Computed values

r²SCAN predicts that Rb3Dy2HoO6 (space group C2/m) has a minimum Ho–O interatomic distance of 2.30 Å, a minimum Dy–O interatomic distance of 2.31 Å and a minimum Rb–O interatomic distance of 2.91 Å.